Calculated properties

* gas-phase dissociative ionization e⁻ + IrCp(thf) → IrCp⁺ + THF + 2 e⁻, thf: tetrahydrofuran: PBE0-D3(BJ)//ωB97X-D3(BJ) (remark: not checked against measurements; a ground state's spin is unsure) thermochemical threshold E_th(0 K) 7.62 eV